Q: What does GW (G0W0 from r2SCAN) give for Sr2PdO3 (Immm)?
A: The calculated band gap is 2.17 eV.

Task: estimate the r2SCAN+rVV10 shifted to the HSE06 gap result for C₁₇H₁₇BrO₃ (P-1).
Answer: refractive index at long wavelengths 1.71, electronic permittivity 2.93, refractive index at 589 nm 1.74, birefringence at long wavelengths 0.225, birefringence at 589 nm 0.254 and Abbe number 33